First-principles data

| Formula | Space group | Theory | Bulk modulus [GPa] |
|---|---|---|---|
| Hf4AlB2Te | P-6m2 | MACE-MPA-0 (machine-learned potential) | 137 |
| rhombohedral Sr2Cu3Ge | R-3m | r2SCAN | 59 |
| cubic SrCaMgGa | F-43m | PBEsol | 30 |
| Ca2SiGeO6 | Fm-3m | PBEsol | 211 |
| V4W | R-3m | PBEsol | 219 |
| tetragonal YScAs | P4/nmm | PET-MAD-S 1.6 (machine-learned potential) | 77 |
| rhombohedral FrBaF3 | R3c | B3LYP+SOC | 30 |
| trigonal Mg2Zn4Se3Te3 | P3m1 | PBEsol | 50 |
| Zr4Ag4AlGa3 | Imm2 | SevenNet-l3i5 (machine-learned potential) | 108 |
| tetragonal MgHgSi2As4 | I-4 | PBEsol | 65 |
| cubic NbPtIn | F-43m | PBEsol | 167 |
| trigonal ZnIr2Sn2 | P-3m1 | MACE-MPA-0 (machine-learned potential) | 133 |
| tetragonal Zr2Ti3MoC6 | P4/mmm | PBEsol | 263 |
| tetragonal CaTiNbIr2 | I-4m2 | PET-OMat-S (machine-learned potential) | 134 |
| cubic Ti6PdCd | Pm-3 | PBEsol | 133 |
| InGaAl2Sb4 | P-42m | PET-OMat-S+D3(BJ) (machine-learned potential) | 48 |